Simulation summary

formula  system  method  pair binding energy ((Zn(In)-H(i))[+1] formed from Zn(In)[0] + H(i)[+1], positive if bound) [eV]  pair binding energy ((Zn(In)-H(i))[0] formed from Zn(In)[-1] + H(i)[+1], positive if bound) [eV]
c-indium oxide  Zn(In)-H(i) pair  DFT (r2SCAN)  0.43  0.87